First-principles data

PbCl2, sheet, two layers, parallel, Cl over Pb by DFT (LDA) → ionisation energy 7.2 eV
Bi1 Sb1 Se3, free-standing 2D crystal, 180°-twisted bilayer, Se-on-Se stacking by PBE+D3(BJ) (remark: doubtful) → ionisation energy 5.4 eV
Te2 W1, free-standing 2D crystal, bilayer, 0° twist, Te atop W by rev-vdW-DF2 (remark: doubtful) → ionisation energy 5.0 eV
Ge1 Se1, free-standing 2D crystal, bilayer, one layer rotated by 180°, Ge at the hollow site by rev-vdW-DF2 (remark: doubtful) → ionisation energy 5.8 eV
As1 Br1 Zn2, free-standing 2D crystal, bilayer, one layer rotated by 180°, Br directly above As by PBE+D3 (remark: doubtful) → ionisation energy 4.1 eV
In1 Te1, free-standing 2D crystal by PBE+D3(BJ) → ionisation energy 5.5 eV
Se1 Te1 W1, free-standing 2D crystal, bilayer, one layer rotated by 180°, Te directly above Se by vdW-DF (remark: doubtful) → ionisation energy 5.6 eV
MoS2, sheet, two layers, turned 180°, S over S by DFT (LDA) → ionisation energy 5.9 eV
Bi1 In1 Se1 Te2, free-standing 2D crystal, bilayer, 0° twist, Te atop In by DFT (LDA) (remark: doubtful) → ionisation energy 5.6 eV
Bi2 S3, free-standing 2D crystal, 2L, θ = 0°, S aligned over a deeper S atom by DFT (LDA) → ionisation energy 6.3 eV
Se2 Sn1 Zn1, free-standing 2D crystal, bilayer, parallel stacking, Se over Se by SCAN (remark: doubtful) → ionisation energy 6.4 eV
Ga1 In1 S2, free-standing 2D crystal, bilayer, 0° twist, S atop In by r2SCAN+D3(BJ) (remark: doubtful) → ionisation energy 6.6 eV